Calculated properties

neutral P atom interacting with a neutral Ag atom in vacuum, lowest electronic state found, relative to the separate atoms by scalar-relativistic CCSD(T) (remark: not checked against measurements) => interaction energy ΔE_int at 0.25 Å 7623.6 eV, interaction energy ΔE_int at 0.3 Å 5058.6 eV, interaction energy ΔE_int at 0.35 Å 3520.3 eV, interaction energy ΔE_int at 0.4 Å 2469.3 eV, interaction energy ΔE_int at 0.45 Å 1767.7 eV, interaction energy ΔE_int at 0.5 Å 1299.0 eV
neutral F atom interacting with a neutral Mg atom in vacuum, lowest electronic state found, relative to the separate atoms by scalar-relativistic Hartree-Fock (remark: not checked against measurements) => interaction energy ΔE_int at 1.5 Å -2.495 eV
neutral F atom interacting with a neutral Sr atom in vacuum, lowest electronic state found, relative to the separate atoms by scalar-relativistic PBE0 (remark: not checked against measurements) => interaction energy ΔE_int at 1 Å 49.47 eV, interaction energy ΔE_int at 1.1 Å 29.79 eV, interaction energy ΔE_int at 1.2 Å 17.56 eV, interaction energy ΔE_int at 1.3 Å 9.508 eV, interaction energy ΔE_int at 1.4 Å 4.019 eV, interaction energy ΔE_int at 1.5 Å 0.272 eV
system of two uncharged Ti atoms in free space, lowest electronic state found, relative to the separate atoms by scalar-relativistic Hartree-Fock (remark: not checked against measurements) => interaction energy ΔE_int at 0.2 Å 9235.8 eV, interaction energy ΔE_int at 0.25 Å 5779.1 eV, interaction energy ΔE_int at 0.3 Å 3775.6 eV, interaction energy ΔE_int at 0.35 Å 2538.8 eV, interaction energy ΔE_int at 0.4 Å 1765.4 eV, interaction energy ΔE_int at 0.45 Å 1272.9 eV
an isolated pair of neutral N and Ge atoms, lowest electronic state found, relative to the separate atoms by scalar-relativistic LDA (remark: not checked against measurements) => interaction energy ΔE_int at 0.4 Å 883.4 eV, interaction energy ΔE_int at 0.45 Å 622.4 eV, interaction energy ΔE_int at 0.5 Å 448.2 eV, interaction energy ΔE_int at 0.6 Å 247.3 eV, interaction energy ΔE_int at 0.7 Å 145.3 eV, interaction energy ΔE_int at 0.8 Å 87.56 eV
neutral Li atom interacting with a neutral Hf atom in vacuum, lowest electronic state found, relative to the separate atoms by scalar-relativistic MP2 (remark: not checked against measurements) => interaction energy ΔE_int at 0.125 Å 9115.4 eV, interaction energy ΔE_int at 0.15 Å 6515.9 eV, interaction energy ΔE_int at 0.2 Å 3605.6 eV, interaction energy ΔE_int at 0.25 Å 2177.2 eV, interaction energy ΔE_int at 0.3 Å 1413.0 eV, interaction energy ΔE_int at 0.35 Å 963.9 eV
an isolated pair of neutral Ti and Au atoms, lowest electronic state found, relative to the separate atoms by scalar-relativistic ωB97M-V (remark: not checked against measurements) => interaction energy ΔE_int at 0.7 Å 719.1 eV, interaction energy ΔE_int at 0.8 Å 418.6 eV, interaction energy ΔE_int at 0.9 Å 252.4 eV, interaction energy ΔE_int at 1 Å 156.3 eV, interaction energy ΔE_int at 1.1 Å 98.35 eV, interaction energy ΔE_int at 1.2 Å 62.42 eV
neutral Si atom interacting with a neutral Kr atom in vacuum, lowest electronic state found, relative to the separate atoms by scalar-relativistic r2SCAN (remark: not checked against measurements) => interaction energy ΔE_int at 0.5 Å 1045.0 eV, interaction energy ΔE_int at 0.6 Å 592.7 eV, interaction energy ΔE_int at 0.7 Å 353.9 eV, interaction energy ΔE_int at 0.8 Å 227.0 eV, interaction energy ΔE_int at 0.9 Å 153.2 eV, interaction energy ΔE_int at 1 Å 105.8 eV
neutral Mn atom interacting with a neutral Kr atom in vacuum, lowest electronic state found, relative to the separate atoms by scalar-relativistic PBE0 (remark: not checked against measurements) => interaction energy ΔE_int at 3.25 Å 0.132 eV, interaction energy ΔE_int at 3.5 Å 0.063 eV, interaction energy ΔE_int at 3.75 Å 0.025 eV
neutral P atom interacting with a neutral K atom in vacuum, lowest electronic state found, relative to the separate atoms by scalar-relativistic ωB97M-V (remark: not checked against measurements) => interaction energy ΔE_int at 0.45 Å 924.6 eV, interaction energy ΔE_int at 0.5 Å 691.8 eV, interaction energy ΔE_int at 0.6 Å 418.6 eV, interaction energy ΔE_int at 0.7 Å 275.5 eV, interaction energy ΔE_int at 0.8 Å 188.9 eV, interaction energy ΔE_int at 0.9 Å 127.8 eV
neutral B atom interacting with a neutral Bi atom in vacuum, lowest electronic state found, relative to the separate atoms by scalar-relativistic CCSD(T) (remark: not checked against measurements; lacks spin-orbit coupling, which matters here) => interaction energy ΔE_int at 1.4 Å 8.732 eV, interaction energy ΔE_int at 1.5 Å 4.576 eV, interaction energy ΔE_int at 1.6 Å 1.860 eV, interaction energy ΔE_int at 1.8 Å -0.843 eV, interaction energy ΔE_int at 2 Å -1.678 eV
neutral S atom interacting with a neutral La atom in vacuum, lowest electronic state found, relative to the separate atoms by scalar-relativistic r2SCAN (remark: not checked against measurements; r2SCAN's free La atom has a configuration that isn't the lowest in CCSD(T)) => interaction energy ΔE_int at 1.6 Å 9.682 eV, interaction energy ΔE_int at 1.8 Å 0.156 eV, interaction energy ΔE_int at 2 Å -4.149 eV, interaction energy ΔE_int at 2.2 Å -5.790 eV
neutral Zn atom interacting with a neutral Ge atom in vacuum, lowest electronic state found, relative to the separate atoms by scalar-relativistic Hartree-Fock (remark: not checked against measurements) => interaction energy ΔE_int at 0.25 Å 9824.8 eV, interaction energy ΔE_int at 0.3 Å 6466.8 eV, interaction energy ΔE_int at 0.35 Å 4299.2 eV, interaction energy ΔE_int at 0.4 Å 2916.6 eV, interaction energy ΔE_int at 0.45 Å 2059.2 eV, interaction energy ΔE_int at 0.5 Å 1508.1 eV
neutral Ne atom interacting with a neutral Na atom in vacuum, lowest electronic state found, relative to the separate atoms by scalar-relativistic PBE0 (remark: not checked against measurements) => interaction energy ΔE_int at 2.4 Å 0.139 eV, interaction energy ΔE_int at 2.6 Å 0.093 eV, interaction energy ΔE_int at 2.8 Å 0.063 eV
an isolated pair of neutral Ga and Hg atoms, lowest electronic state found, relative to the separate atoms by scalar-relativistic CCSD(T) (remark: not checked against measurements) => interaction energy ΔE_int at 1.4 Å 34.74 eV, interaction energy ΔE_int at 1.5 Å 22.45 eV, interaction energy ΔE_int at 1.6 Å 14.52 eV, interaction energy ΔE_int at 1.8 Å 5.986 eV, interaction energy ΔE_int at 2 Å 2.337 eV, interaction energy ΔE_int at 2.2 Å 0.789 eV
an isolated pair of neutral Al and Fe atoms, lowest electronic state found, relative to the separate atoms by scalar-relativistic CCSD(T) (remark: not checked against measurements) => interaction energy ΔE_int at 1 Å 56.65 eV, interaction energy ΔE_int at 1.4 Å 10.01 eV, interaction energy ΔE_int at 1.5 Å 6.447 eV, interaction energy ΔE_int at 1.6 Å 4.002 eV, interaction energy ΔE_int at 2 Å -0.244 eV, interaction energy ΔE_int at 2.2 Å -0.844 eV
neutral Li atom interacting with a neutral O atom in vacuum, lowest electronic state found, relative to the separate atoms by scalar-relativistic MP2 (remark: not checked against measurements) => interaction energy ΔE_int at 0.25 Å 396.9 eV, interaction energy ΔE_int at 0.3 Å 259.6 eV, interaction energy ΔE_int at 0.35 Å 175.7 eV, interaction energy ΔE_int at 0.4 Å 122.8 eV, interaction energy ΔE_int at 0.45 Å 88.58 eV, interaction energy ΔE_int at 0.5 Å 66.03 eV
an isolated pair of neutral Ga and Sb atoms, lowest electronic state found, relative to the separate atoms by scalar-relativistic ωB97M-V (remark: not checked against measurements) => interaction energy ΔE_int at 0.7 Å 752.3 eV, interaction energy ΔE_int at 0.8 Å 461.2 eV, interaction energy ΔE_int at 0.9 Å 281.2 eV, interaction energy ΔE_int at 1 Å 171.9 eV, interaction energy ΔE_int at 1.1 Å 106.8 eV, interaction energy ΔE_int at 1.2 Å 67.56 eV
an isolated pair of neutral Kr and Ir atoms, lowest electronic state found, relative to the separate atoms by scalar-relativistic CCSD(T) (remark: not checked against measurements; lacks spin-orbit coupling, which matters here) => interaction energy ΔE_int at 1.8 Å 6.240 eV, interaction energy ΔE_int at 2 Å 2.312 eV, interaction energy ΔE_int at 2.2 Å 0.946 eV, interaction energy ΔE_int at 2.4 Å 0.637 eV, interaction energy ΔE_int at 2.6 Å 0.352 eV
neutral Mn atom interacting with a neutral Tl atom in vacuum, lowest electronic state found, relative to the separate atoms by scalar-relativistic Hartree-Fock (remark: not checked against measurements; lacks spin-orbit coupling, which matters here) => interaction energy ΔE_int at 1 Å 189.6 eV, interaction energy ΔE_int at 1.1 Å 127.4 eV, interaction energy ΔE_int at 1.2 Å 86.68 eV, interaction energy ΔE_int at 1.3 Å 59.75 eV, interaction energy ΔE_int at 1.4 Å 40.44 eV, interaction energy ΔE_int at 1.5 Å 27.61 eV
neutral As atom interacting with a neutral Os atom in vacuum, lowest electronic state found, relative to the separate atoms by scalar-relativistic CCSD(T) (remark: not checked against measurements; lacks spin-orbit coupling, which matters here) => interaction energy ΔE_int at 1.6 Å 8.201 eV, interaction energy ΔE_int at 1.8 Å 0.041 eV, interaction energy ΔE_int at 2 Å -2.590 eV
neutral Zr atom interacting with a neutral Re atom in vacuum, lowest electronic state found, relative to the separate atoms by scalar-relativistic ωB97M-V (remark: not checked against measurements; lacks spin-orbit coupling, which matters here) => interaction energy ΔE_int at 1.1 Å 132.1 eV, interaction energy ΔE_int at 1.2 Å 78.97 eV, interaction energy ΔE_int at 1.3 Å 46.15 eV, interaction energy ΔE_int at 1.4 Å 25.79 eV, interaction energy ΔE_int at 1.5 Å 13.33 eV, interaction energy ΔE_int at 1.6 Å 5.961 eV
neutral Nb atom interacting with a neutral Te atom in vacuum, lowest electronic state found, relative to the separate atoms by scalar-relativistic PBE0 (remark: not checked against measurements) => interaction energy ΔE_int at 0.35 Å 8353.3 eV, interaction energy ΔE_int at 0.4 Å 5729.5 eV, interaction energy ΔE_int at 0.45 Å 4106.9 eV, interaction energy ΔE_int at 0.5 Å 3052.8 eV, interaction energy ΔE_int at 0.6 Å 1761.7 eV, interaction energy ΔE_int at 0.7 Å 1026.6 eV
neutral He atom interacting with a neutral W atom in vacuum, lowest electronic state found, relative to the separate atoms by scalar-relativistic CCSD(T) (remark: not checked against measurements; lacks spin-orbit coupling, which matters here) => interaction energy ΔE_int at 0.6 Å 141.1 eV, interaction energy ΔE_int at 0.7 Å 83.66 eV, interaction energy ΔE_int at 0.8 Å 51.61 eV, interaction energy ΔE_int at 0.9 Å 32.59 eV, interaction energy ΔE_int at 1 Å 20.81 eV, interaction energy ΔE_int at 1.1 Å 13.10 eV